First-principles data

| crystal | space group | functional | result |
|---|---|---|---|
| Pb3SrS4 | #65 | HSE06 | calculated least direct gap 1.19 eV; calculated band gap with spin-orbit coupling 0.51 eV; calculated least direct gap with spin-orbit coupling 0.51 eV |
| C5H13NO | P21/c | r2SCAN+rVV10 | calculated least direct gap 5.43 eV |
| BaFeS2O8 | #2 | HSE06 | calculated least direct gap 4.23 eV |
| CaMgF4 | P4/nbm | r2SCAN | calculated least direct gap 7.93 eV |